DFT results

With r2SCAN, we obtain for cubic Y3In2Ga3O12 [Ia-3d, #230] a magnetic moment of 0.00 μB/atom.
With PBEsol, we obtain for orthorhombic CaMg4Ir [Pmma, #51] an atomic volume of 22.7 Å^3/atom.